Crystal  Symmetry  Case  Method  Remark  Result
TiGeSi$_{2}$N$_{4}$O$_{2}$  P1, #1  -  LAK  doubtful: it includes the strain energy of another functional's geometry  formation energy from the elements -1.60 eV atom⁻¹
Al$_{2}$YN$_{3}$(110) surface  Cmc2$_{1}$, #36  10.0 Å thick film  DFT (PBEsol)  -  γ$_{surf}$ 1.76 J/m²